compound & case & functional & remark & ΔE_ads (negative for stable adsorption) [eV] \\
\hline
Si2H6(ads) on Si-precovered Ru(10-15) with an Si areal density of 5.9 × 10^14 cm⁻² & slab cell with a surface area of 1.35 nm² & RPBE//rev-vdW-DF2 & the same calculation in rev-vdW-DF2 missed its lab check on clean surfaces; an adsorbate has partly split; an adsorbed state may be short-lived; it may split as it lands & -2.17 \\